Calculated properties

lithium fluoride (P63/mmc, no. 194) was studied in r²SCAN, where its low-frequency dielectric constant equals 9.3. As measured, LiF (Fm-3m) has a static permittivity of 9.27 (298 K, static field). Sc2SCl2 (P-3m1, no. 164) was studied in r2SCAN+rVV10, where its minimum plasma energy over polarizations equals 0.35 eV, its flat-surface absorptance averaged over the solar spectrum equals 44 %, its −ε′/ε″ (633 nm) equals 0.00 and its reflectivity at 633 nm equals 49 %. NO2BF4 (P1, no. 1) was studied in optB86b-vdW, where its computed energy band gap equals 2.90 eV. Within r2SCAN+rVV10, CsAs (P-62m, no. 189) is found to have an E_f of -0.47 eV/atom.